DFT results

We ran optB88-vdW//rev-vdW-DF2 on the reaction CH2CCH2* → CH2CCH* + H* on Ru(0001) (remark: the same calculation in rev-vdW-DF2 missed its lab check) and found that its activation energy (E_a) relative to the adsorbed reactant state is 0.46 eV and its transition-state energy referenced to the vapor-phase reactant is -1.96 eV. We ran HSE06 on r2SCAN geometries on a Zn atom (bonded to 4 O; 3.95 Å from the defect) at interstitial H (charge +1; as a hydroxyl; nearest metals Ga at 2.4 Å, Ga at 2.5 Å, In at 2.5 Å, In at 2.6 Å and Zn at 3.3 Å) in a-InGaZnO₄ (remark: such values missed their lab check; a learned potential made the glass) and found that its ⁶⁷Zn quadrupolar coupling constant C_Q is -13.5 MHz. We ran rev-vdW-DF2 on the F_Sc defect 0.2 Å beneath the Al/Sc-terminated (111) surface of Al₃Sc (fluorine relaxes away from the ideal site) and found that its h_F above the clean-surface top atomic plane is 0.90 Å, its F displacement from the ideal lattice site is 2.22 Å, its distance from the fluorine atom to its nearest aluminum neighbor is 1.89 Å, its AIM atomic charge q_F is -0.98 e and its max. host atom displacement is 0.18 Å. When germanium at a substitutional site neighboring carbon at an interstitial site in Si (charge +1, spin 1/2, about Cs symmetry, nucleus: Ge with 4 Si at 2.41 to 2.50 Å, part of the defect, 3.81 Å from the atom with the most spin) is calculated with PBEsol on HSE06 geometries (remark: sensitive to the k-mesh), the site spin magnetisation (Voronoi-cell integration) is 0.002 electrons. We ran ωB97M-V//PBE0-D3(BJ) on the gas-phase reaction PH2(NEt2) → PH2(NHEt) + C2H4 (remark: not checked against measurements) and found that its enthalpy of activation, ΔH‡, at T = 298 K for one step is 285.3 kJ/mol, its one-step free-energy barrier, ΔG‡, at T = 298 K and p = 1 bar is 286 kJ/mol, its one-step free-energy barrier, ΔG‡, at T = 500 K and p = 1 bar is 286 kJ/mol and its one-step free-energy barrier, ΔG‡, at T = 700 K and p = 1 bar is 285 kJ/mol. We ran HSE06-D3(BJ)//r2SCAN+rVV10 on an inhibitor layer of phenol (bound by phenol + OH* → C6H5O* + H2O) on amorphous SiO2 with 4.1 OH per nm² (1.45 nm² cell) (remark: r2SCAN+rVV10 missed its lab check on layers' densities and losses; one patch of a glass that a learned potential made; the slab has a lower form; this layer may not form) and found that its saturated surface coverage, with filling stopped when sites run out or the energy gain per further molecule is more than 0.7 eV below that of the first is 4.1 molecules per nm². When a Zn atom (neighbours O at 1.95, 1.98 and 2.04 Å; nearest metal Zn at 2.81 Å; 1.84 Å from the defect) with the most spin in its sphere at an O vacancy (charge +1; the missing O was bonded to 2 In and 2 Zn; nearest metals Zn at 1.8 Å, In at 2.1 Å, Zn at 2.2 Å, In at 2.9 Å and Zn at 3.0 Å) in amorphous indium-zinc oxide (1:3 In:Zn) is calculated with LAK on r2SCAN geometries (remark: a learned potential made the glass; it may ionize in a larger cell; this form is never the stable one in HSE06), the s-projected atomic spin population (PAW sphere) is 0.070 electrons, the p-orbital spin population in the atom's PAW sphere is 0.055 electrons and the d-orbital spin population in the atom's PAW sphere is -0.005 electrons. When the reaction O(g) → O(surface) on slab of Si₀.₅Ge₀.₅(100)-(2×1) with each dimer atom's dangling bond saturated by one Cl and a further 19.6 O atoms adsorbed per nm² (1.23 nm^2 surface supercell) is calculated with r2SCAN+rVV10 (remark: this method missed its lab check on metals; a rebuilt layer, which a real surface needn't reach; one random arrangement of the alloy), the mean ΔE_rxn from zero up to this coverage is -6.76 eV. We ran ωB97M-V//r2SCAN+rVV10 on the reaction Al(CH3)3(g) → Al(CH3)2* + CH3* (dissociative adsorption; Al(CH3)2 goes to the N atom and CH3 to the Ga atom) at two top atoms that surface each other across a trough (bare Ga and bare N) on bare GaN(101̄0) (periodic surface cell, 1.32 nm²) (remark: r2SCAN+rVV10 missed its lab check on barriers) and found that its barrier height referenced to the adsorbed state is 0.15 eV, its ΔE‡ measured from the infinitely separated reactants is -2.08 eV and its reverse barrier is 0.43 eV. When an adlayer of CoCp on Co/Si-terminated CoSi2(110) (cell cross-section 1.21 nm^2) is calculated with rev-vdW-DF2 (remark: not checked against measurements), the E_form per adsorbate (mean, 0.8 nm⁻², reference states Co(s), CH₄(g), H₂(g)) is 4.14 eV, the E_form per adsorbate (mean, 1.6 nm⁻², reference states Co(s), CH₄(g), H₂(g)) is 4.22 eV, the E_form per adsorbate (mean, 2.5 nm⁻², reference states Co(s), CH₄(g), H₂(g)) is 4.42 eV and the E_form per adsorbate (mean, 3.3 nm⁻², reference states Co(s), CH₄(g), H₂(g)) is 4.61 eV. We ran RPBE + harmonic transition-state theory on rescaled r2SCAN geometries and vibrations on an added oxygen atom in amorphous Ti₃₇Al₂₇C₃₆ (mean of per-cell values, not corrected for tunneling) (remark: not checked against measurements; the glass itself settled at a site, which makes this unsure; a site's energy may be too low, if the glass itself settled; a most stable site has a host atom moved to another place, and a lower one may have been missed; for H in metallic glasses such barriers are mostly above the measured ones; a learned potential made the glass; may be off by several orders of magnitude) and found that its decimal logarithm of diffusivity D in m²·s⁻¹ at T = 25 °C is -31.3, its decimal logarithm of diffusivity D in m²·s⁻¹ at T = 100 °C is -26.4 and its decimal logarithm of diffusivity D in m²·s⁻¹ at T = 400 °C is -17.6. When the gas-phase reaction Te(SiH₃)⁻ → Te⁻ + SiH₃ is calculated with ωB97M-V//ωB97X-D3(BJ) (remark: not checked against measurements), the D(0 K) is 3.10 eV. When one Cs atom on free-standing graphene with a four-atom hole (one C and its three neighbours) whose 6 rim atoms each carry one H (at the transition state for passing through) is calculated with r2SCAN+rVV10, the distortion energy of the sheet is 2.05 eV. We ran r2SCAN+rVV10 on polar orthorhombic (Pca21) ZrO₂ with Ge on 6.25% of the cation sites ((111) epitaxial film, +1% biaxial strain, alloy modeled by one Zr₃₀Ge₂O₆₄ SQS) and found that its ⟨Z*⟩ of Ge is 4.46 e, its ⟨Z*⟩ of Zr is 5.36 e and its ⟨Z*⟩ of O is -2.65 e. When an O atom (bonded to 1 In and 3 Zn; 3.69 Å from the defect) at an O vacancy (charge +2; the missing O was bonded to 4 In; nearest metals In at 1.8 Å, In at 2.2 Å, In at 2.2 Å, In at 2.8 Å and In at 3.6 Å) in amorphous indium gallium zinc oxide with an atomic ratio of In:Ga:Zn = 5:1:6 is calculated with r²SCAN (remark: not checked against measurements; a learned potential made the glass; includes a lasting rearrangement of the glass; without the cell's charged background, about 0.2 eV higher per unit of positive charge; with the core hole its sign may differ), the ΔE_B(O 1s, initial state) with respect to the pristine-film O average is 0.51 eV and the initial-state contribution to the O 1s binding energy shift, referenced to the same atom with no defect present is 0.24 eV. When ZrO₂:Mg (Pca2₁, 3.12% cation-site substitution, 1.56% of O sites vacant for charge balance) ((001) film, -2% biaxial strain, Zr₃₁MgO₆₃ SQS cell, homogeneous polarization switching via the tetragonal phase) is calculated with LDA (remark: the same calculation in r2SCAN+rVV10 missed its lab check; real films switch at far lower fields), the intrinsic coercive field from max. dE/dP along the path, forward switching is 8.8 MV/cm and the homogeneous-switching coercive field from the path's steepest slope, backward is 9.2 MV/cm.